{"compound": "beta-Ge3N4", "space_group": "P6_3/m", "system": "(0001) in-plane biaxial strain of +1.2%", "method": "PET-OMat-S (machine-learned potential)", "energy difference ΔE with respect to the unstrained lattice [meV/atom]": 4.379, "average in-plane stress (tensile positive) [GPa]": 4.514}
{"compound": "ZrTaSiGe", "space_group": "Pmm2", "method": "PET-OMAD-S (machine-learned potential)", "volume per atom [A^3/atom]": 17.1}
{"compound": "Hf4PdCd", "space_group": "C2/m", "method": "SevenNet-l3i5 (machine-learned potential)", "volume per atom [A^3/atom]": 20.8}
{"compound": "GdBiV2O8", "space_group": "I-4m2", "method": "DFT-HSE06", "largest atomic spin magnetic moment [μB]": 6.904}
{"compound": "GaSc3O6", "space_group": "R3", "system": "(0001) in-plane biaxial strain of -2%", "method": "r²SCAN+rVV10", "reciprocal of the direction-averaged inverse hole effective mass [m₀]": 2.345}
{"compound": "NiAs-type CrSb", "space_group": "P6_3/mmc", "system": "[11-20] axis strained uniaxially by +1%", "method": "DFT-PBE", "magnetic moment per atom [μB/atom]": 1.42}
{"compound": "MgCoMn3O8", "space_group": "R-3m", "method": "DFT-r2SCAN", "largest atomic spin magnetic moment [μB]": 2.950}
{"compound": "ZnCdSe2", "space_group": "P3m1", "method": "PET-OMAD-S (machine-learned potential)", "volume per atom [A^3/atom]": 25.2}